Q: What does DFT (r2SCAN) give for a (112̄0)-oriented surface of niobium palladium sulfide (Nb₃PdS₆) (space group R3̄, rhombohedral) (5.8 Å slab)?
A: The density of states within about 0.2 eV of the Fermi level is 0.358 states/eV per atom.